{"formula": "monoclinic Ni17O4(AsO6)2(AsO4)4", "sg": "P2/m", "xc": "harmonic phonons (r²SCAN+U, with PBEsol+U's Born charges)", "r2SCAN+U rms vibrational amplitude of O per Cartesian direction at 298 K [angstrom]": 0.072, "O phonon band center from r2SCAN+U [cm-1]": 475}